Task: estimate the r2SCAN with HSE06 band edges result for a Bi-on-Ba antisite defect in Ba3Bi2(PO4)4 (C2/c) (Wyckoff position 4e (0, 0.05, 0.25), at the chemical potential limit most favorable to the defect).
Answer: formation energy with Fermi level in mid gap 0.07 eV

Q: What does r2SCAN+SOC give for ScMnGa (Imma)?
A: The orbital moments (spins along c, Mn) is 0.009 μB and the orbital moments (spins along b, Mn) is 0.008 μB.

Task: estimate the r2SCAN result for the 193Ir Mössbauer spectrum of AgPdIrF6 (P42nm).
Answer: quadrupole splitting (Ir) 1.57 mm/s, field gradient Vzz (Ir) 10.1 ×10²¹ V/m² and field gradient's asymmetry (Ir) 0.20

Task: estimate the r2SCAN with HSE06 band edges result for a C vacancy in Al6C3N2 (R-3m) (Wyckoff position 6c at (0, 0, 0.13), growth conditions giving the defect its lowest formation energy) (remark: further charges may be stable).
Answer: formation energy with Fermi level in mid gap 0.13 eV

Q: What does GW (G0W0@r2SCAN) give for Cu2MgSiSeS3 (Cm)?
A: The calculated band gap is 2.86 eV.

Q: What does r2SCAN give for the 197Au Mössbauer spectrum of V3AuN (Imma)?
A: The quadrupole splitting (Au) is -1.26 mm/s, the field gradient Vzz (Au) is -11.8 ×10²¹ V/m² and the field gradient's asymmetry (Au) is 0.16.

Q: What does HSE06+SOC give for the interface of GaPSb (Sb content 31.25%) with AlAs on a (001) GaAs substrate (remark: the electron barrier from the first layer into the second and hole barrier from the first layer into the second missed their lab checks)?
A: The electron barrier from the first layer into the second is -0.279 eV.

Q: What does r2SCAN give for the 193Ir Mössbauer spectrum of ScHfIrAu (P4mm)?
A: The quadrupole splitting (Ir) is -1.13 mm/s, the field gradient Vzz (Ir) is -7.30 ×10²¹ V/m² and the field gradient's asymmetry (Ir) is 0.00.